At the r2SCAN+rVV10 level, an inhibitor layer of phenol (bound by phenol + OH* → C6H5O* + H2O) on OH-terminated amorphous Al<sub>2</sub>O<sub>3</sub> (7.2 OH nm⁻²) (1.11 nm² surface unit cell, packing density 0.9 molecules/nm²) (remark: one patch of a glass that a learned potential made; the slab has a lower form) shows a mean d_O-Al at the adsorbate-surface interface of 1.75 Å, a mean charge of a molecule's largest adsorbed fragment from Bader analysis of -0.87 e and a supercell dipole moment change from the uninhibited surface, positive when the positive end points to the vacuum of -0.15 e Å.